Simulation summary

Q: What does PBEsol+D3(BJ) give for gallium phosphide [F-43m] (on the lattice of InP)?
A: The calculated smallest direct gap is 0.271 eV.
When unstrained GaP (zincblende, F-43m) is measured, the smallest direct gap is 2.8 eV (Γ15v to Γ1c).

Q: What does HSE06@PBE give for strontium zirconate [P4mm]?
A: The calculated smallest direct gap is 5.648 eV.

Q: What does PBE give for SnGe<sub>2</sub>N<sub>4</sub> [Imma]?
A: The calculated smallest direct gap is 0.793 eV.

Task: estimate the PBEsol result for LuTaO4 [P-4m2].
Answer: calculated smallest direct gap 2.673 eV